First-principles data

With r2SCAN+rVV10, we obtain for a free-standing (112) film of 8 cation layers cut from tetragonal (P42/nmc) HfO2 (indexed on a 3.6 × 3.6 × 5.2 Å cell, with 3 × (O replaced by 2 F) on each face per 36 Å² cell) (remark: not checked against measurements; the film left that phase as it relaxed, and what it became depends on the search) an effective coordination number (ECN) in cation layer 1 from the surface, top and bottom averaged of 5.7, an effective coordination number (ECN) in cation layer 2 from the surface, top and bottom averaged of 6.7, an effective coordination number (ECN) in cation layer 3 from the surface, top and bottom averaged of 6.7 and an effective coordination number (ECN) in cation layer 4 from the surface, top and bottom averaged of 6.0. Calculations on a slab model of the orthorhombic Pca21 ZrO2 (100) surface (free-standing, 6 cation layers) (polarization along c, fluorine substituted for oxygen 2:1 on both surfaces, 1 O replaced per surface per 26 Å² cell) with r2SCAN+rVV10 (remark: not checked against measurements) yield an effective coordination number (ECN) in cation layer 1 from the surface, top and bottom averaged of 6.0, an effective coordination number (ECN) in cation layer 2 from the surface, top and bottom averaged of 6.6 and an effective coordination number (ECN) in cation layer 3 from the surface, top and bottom averaged of 6.7. With r2SCAN+rVV10, we obtain for a slab model of the orthorhombic Pca21 Hf0.5Zr0.5O2 (100) surface (free-standing, 6 cation layers) (2 HF adsorbed for every 26 Å² of each face, alternately stacked Hf and Zr planes, polar direction parallel to c) (remark: not checked against measurements) an effective CN in cation plane 1, counted from the surface toward which the polarization points of 6.8, an effective CN in cation plane 2, counted from the surface toward which the polarization points of 6.8, an effective CN in cation plane 3, counted from the surface toward which the polarization points of 6.8, an effective CN in cation plane 4, counted from the surface toward which the polarization points of 6.8, an effective CN in cation plane 5, counted from the surface toward which the polarization points of 6.8 and an effective CN in cation plane 6, counted from the surface toward which the polarization points of 6.7. Calculations on free-standing wz-GaN(11-20) (bulk space group P6_3mc, thickness of 10 cation layers) (29 Å² surface cell, 1 HF added to each of the top and bottom faces) with r2SCAN+rVV10 (remark: not checked against measurements) yield an effective coordination number (ECN) in cation layer 1 from the surface, top and bottom averaged of 3.4, an effective coordination number (ECN) in cation layer 2 from the surface, top and bottom averaged of 4.0, an effective coordination number (ECN) in cation layer 3 from the surface, top and bottom averaged of 4.0, an effective coordination number (ECN) in cation layer 4 from the surface, top and bottom averaged of 4.0 and an effective coordination number (ECN) in cation layer 5 from the surface, top and bottom averaged of 4.0. Calculations on a substrate-free brookite-type TiO2 film ((100) orientation, 6 cation layers) (indexed with a = 9.2 Å, b = 5.4 Å, c = 5.1 Å, 1 × (O → 2 F) per 28 Å² surface cell on each side) with r2SCAN+rVV10 (remark: not checked against measurements) yield an effective coordination number (ECN) in cation layer 1 from the surface, top and bottom averaged of 4.9, an effective coordination number (ECN) in cation layer 2 from the surface, top and bottom averaged of 5.9 and an effective coordination number (ECN) in cation layer 3 from the surface, top and bottom averaged of 5.8.